Simulation summary

Crystal; Space group; Case; Method; Remark; Calculated E_gap [eV]; lab value
In3P2As; P63mc; -; vdW-DF2; -; 0.00; -
SbRh3; Pm-3m; +1.2% biaxial strain in the (001) plane; OFR2; -; 0.00; -
rhombohedral SnPbS2; No. 166; +1.5% biaxial strain in the (0001) plane, other dimensions held; DFT-r2SCAN; doubtful: the gap is so narrow that the bands may be crossed or inverted; 0.11; unstrained SnPbS2 (Pnma): optical gap = 1.05 eV
MgNbNi2; P4/mmm; -; DFT-HSE06; -; 0.00; -